DFT results

1. S<sub>2</sub>Sb<sub>2</sub>Te (No. 109): LDA (remark: doubtful: it relaxed to a cell whose proportions differ from the given one's by over 8%) conduction-band effective mass 0.29 m_0
2. cesium tin lead iodide Cs<sub>2</sub>SnPbI<sub>6</sub> (No. 83): PET-OMat-S (machine-learned potential) Hill-averaged shear modulus G<sub>H</sub> 6.10 GPa, Young's modulus (Voigt–Reuss–Hill average) 16.10 GPa, C<sub>11</sub> 19.19 GPa, C<sub>12</sub> 12.67 GPa, C<sub>13</sub> 9.48 GPa, C<sub>33</sub> 35.42 GPa
3. scandium gallium aluminum nitride ScGaAlN<sub>3</sub> (No. 107), uniaxial [110] strain of -1.5%: PBE cell parameter a 3.061 angstrom, c lattice constant 12.80 angstrom, mass per unit volume 5.087 g/cm³, mean nearest-neighbour distance 2.045 angstrom, shortest Sc nearest-neighbour distance 2.146 angstrom, longest Sc–neighbour distance in the first coordination sphere 2.231 angstrom
4. LaSnPd2 (P4/mmm): PBE (remark: without LO-TO splitting) highest phonon wavenumber at q = 0 (without LO–TO splitting) 135 cm-1
5. ReNbSTe3 (P3m1, no. 156): r²SCAN+rVV10 mass per unit volume 7.905 g/cm³, mean nearest-neighbour distance 2.649 angstrom, cell parameter a 3.553 angstrom, c lattice constant 13.34 angstrom, mean distance d<sub>avg</sub> of the 6 nearest atoms from the Nb site 2.777 angstrom
6. magnesium titanium tin oxide Mg<sub>2</sub>TiSnO<sub>6</sub> (No. 146): rigid-ion Morse (force field) V/N 11 Å^3/atom
7. zirconium ruthenium silicide ZrRuSi (No. 189), +6.75% shear, axes [1-100] and [11-20]: PBE computed band-gap energy 0.0 eV; vs measured: unstrained ZrRuSi (Fe2P type, P-62m): band gap 0 eV (a metal, no gap)
8. platinum oxide PtO<sub>2</sub>, nanosheet, +1.6% in-plane biaxial strain: PW91 ionization potential (IP) 7.2 eV
9. lead mercury zinc sulfide Pb<sub>6</sub>HgZnS<sub>8</sub> (No. 10): r2SCAN computed direct gap E<sub>g</sub>,dir 1.295 eV
10. CMoNNb (No. 160): PW91 computed band-gap energy 0.0 eV
11. hafnium titanium vanadium nitride Hf<sub>2</sub>Ti<sub>3</sub>VN<sub>6</sub> (No. 8), uniaxial [001] strain of +1.5%: PBE density of states N(E) averaged over approximately E<sub>F</sub> ± 0.4 eV 0.409 states/eV per atom
12. BCCo (No. 187), P = 6 GPa: PBEsol net magnetic moment μ 0.5 μB/atom
13. copper gallium oxide CuGaO<sub>2</sub> (No. 99): PBE+D3(BJ) density of states N(E) averaged over approximately E<sub>F</sub> ± 0.2 eV 0.357 states/eV per atom, Fermi velocity averaged over the Fermi surface 5.159 10⁵ m/s, C<sub>11</sub> 126.4 GPa, C<sub>12</sub> 66.40 GPa, C<sub>13</sub> -7.94 GPa, C<sub>33</sub> 38.72 GPa
14. lutetium scandium nitride LuSc<sub>2</sub>N<sub>3</sub> (No. 71), uniaxial [001] strain of +2.4%: r2SCAN computed direct gap E<sub>g</sub>,dir 0.997 eV
15. ferroelectric orthorhombic HfO<sub>2</sub>, uniaxial [100] strain of -0.5%: PBE cell parameter a 5.241 angstrom, cell parameter along the b axis 5.055 angstrom, c lattice constant 5.083 angstrom, mass per unit volume 10.38 g/cm³, mean nearest-neighbour distance 2.068 angstrom, shortest Hf nearest-neighbour distance 2.040 angstrom; vs measured: unstrained HfO2 (phase not stated): density 10.2 g/cm³
16. CN<sub>2</sub>NbW<sub>2</sub> (No. 187), uniaxial [0001] strain of -2.4%: PET-OMAD-S (machine-learned potential) energy difference ΔE with respect to the unstrained lattice 11.54 meV per atom, uniaxial stress (+ tensile, − compressive) -15.38 GPa